Calculated properties

Task: estimate the r²SCAN result for a (10-10) slab of Mg-Rh-Ag compound Mg₃RhAg₂ in P-3m1, #164 (11.8 Å thick film).
Answer: N(E) within ~0.2 eV of EF 0.368 states/eV per atom

Q: What does HSE12 give for LaZrPd₂Sb₂ (lanthanum zirconium palladium antimonide) in P-3m1, #164?
A: The N(E) within ~0.2 eV of EF is 0.369 states/eV per atom.

Task: estimate the HSE06 result for a (001) film of Hf-Pt-Au compound Hf₂PtAu (thickness ≈ 13 Å, indices referred to the ordered cell, Ti substituted for the outermost Hf).
Answer: N(E) within ~0.2 eV of EF 0.461 states/eV per atom, spin polarization near EF -0.34 % and maximum spin magnetic moment on a single atom 1.007 μB

Q: What does r2SCAN+D3(BJ)+SOC give for LaAu2 in Imma?
A: The N(E) within ~0.2 eV of EF is 0.734 states/eV per atom.

Q: What does MS1 give for a (001) film of WCr2 (about 13 Å thick, with Mn for the outermost Cr)?
A: The N(E) within ~0.2 eV of EF is 0.666 states/eV per atom.

Q: What does PBEsol give for a (101) film of moly disilicide (MoSi₂) (around 12 angstroms thick, outermost silicon swapped out for aluminum)?
A: The N(E) within ~0.2 eV of EF is 0.763 states/eV per atom.

Q: What does LDA give for a sheet of Zr2TaSe6 in C2/m (2 layers)?
A: The N(E) within ~0.2 eV of EF is 0.361 states/eV per atom.

Task: estimate the PBEsol result for a (010) slab of Ti-Ta-Al compound TiTaAl₄ in Cmcm, #63 (18.2 Å thick film).
Answer: N(E) within ~0.2 eV of EF 0.482 states/eV per atom